Calculated properties

We ran DSH on Te4Sb3AsI4 [Cm] and found that its calculated band gap Eg is 1.27 eV.